Compound & Symmetry & Case & Theory & Remark & Result \\
\hline
cubic diamond (carbon) & - & C vacancy complexed with a substitutional Ge atom (VC–GeC), charge -1, spin 1/2, about C2h symmetry, nucleus: C with 4 C at 1.52 to 1.56 Å, 1.52 Å from the atom with the most spin, mean of 4 alike & r²SCAN on HSE06 geometries & in a test radical the isotropic part was over 25% off the all-electron value & ¹³C Fermi contact term a -6.68 MHz; axial component b of the carbon-13 hyperfine tensor (A∥ = a + 2b) 1.66 MHz \\
Mo(110), with half a layer of O in threefold hollows (2×1) & - & band of the O-H stretch of OH bonded to three Mo (one mode per cell) at the reacting site after the step H2O → OH* + H* (H2O dissociates at a bond to H), 1.1 nm² cell & rev-vdW-DF2 & the product may have lower forms & d$_{avg}$ of the bonds involved in the stretching mode 0.981 Å \\
a-GaZnO (Ga:Zn = 5:1) & - & O atom (neighbours Ga at 1.77 Å (which has 4 O), Zn at 1.86 Å (4 O), Ga at 1.88 Å (4 O)), no defects, quench #2, broadening = 1 eV, energy calibrated to expt. ZnO peak & r²SCAN with half a core hole & not checked against measurements; a learned potential made the glass & σ$_{peak}$ (O K-edge absorption, 1st of 2 peaks) 1.17 Mb; peak absorption cross section at the oxygen K edge (2nd peak out of 2) 0.50 Mb \\
solution-phase reaction HF + GeH$_{2}$F(SiH$_{3}$) → GeH$_{2}$F$_{2}$ + SiH$_{4}$ (solvent: water) & - & solutes in molecular (undissociated) form, 1 M in pure water, implicit solvation only & ωB97M-V/SMD//B3LYP-D4 & checked against only a few measurements; the continuum hydrates HF too weakly & Gibbs free energy change for the reaction at 25 °C -60.2 kJ/mol; reaction electronic energy -52.4 kJ/mol \\
CuAl$_{2}$ (copper dialuminide) & I4/mcm & C16 structure, uniaxial tension along [110], all other stress components relaxed & r2SCAN meta-GGA & the structure may change to another form before the highest stress; past the first instability in r2SCAN & volume change at 27.5% tensile strain 12.6 % \\
a-InGaO (In:Ga = 2:1) & - & O atom (bonded to 1 In and 2 Ga; 3.23 Å from the defect) at interstitial H (charge +1; as a hydroxyl; nearest metals Ga at 2.5 Å, In at 2.7 Å, In at 2.8 Å, Ga at 3.1 Å and In at 3.1 Å) & HSE06 on r²SCAN geometries & such values missed their lab check; a learned potential made the glass; includes a lasting rearrangement of the glass & ¹⁷O quadrupolar coupling constant C_Q 5.27 MHz \\
diffusion of the pair of substitutional As and a vacancy on Si sites along the (103)[010] symmetric tilt grain boundary in C11b MoSi2 & - & - & RPBE & not checked against measurements & migration energy along [010] 1.55 eV; migration energy along [$\bar{3}$01] 2.10 eV; lowest activation energy for migration along the boundary minus that in the bulk 0.73 eV; migration barrier in the easiest direction minus the bulk's, plus the segregation energy -0.55 eV \\
bare wurtzite ZnO(10$\bar{1}$0) surface & - & intact adsorbed MeOH, adsorbate coverage of 0.75 per nm² & r²SCAN on r²SCAN+rVV10 geometries & - & vacuum level with the adsorbate relative to that of the adsorbate-free surface -0.32 eV \\